Calculated properties

With PET-OMat-S (machine-learned potential), we obtain for orthorhombic ZnHg2S3(100) surface (Cmc21) (film thickness 18.1 Å) a specific surface energy of 0.16 J/m^2.